Calculated properties

Crystal & Space group & Case & Theory & Remark & ²⁷Al isotropic hyperfine coupling constant [MHz] & ²⁷Al dipolar hyperfine coupling b (A$_{∥}$ = a$_{iso}$ + 2b) [MHz] \\
\hline
wurtzite AlN & P6$_{3}$mc & interstitial nitrogen neighboring a gallium-for-aluminum substitution (N$_\text{i}$–Ga$_\text{Al}$), charge +1, spin 1, about Cs symmetry, nucleus: Al with 4 N at 1.84 to 1.88 Å, 2.62 Å from the atom with the most spin, mean of 2 alike & DD-PBE0 on HSE06 geometries & the isotropic part lacks core polarization & 22.9 & 4.50 \\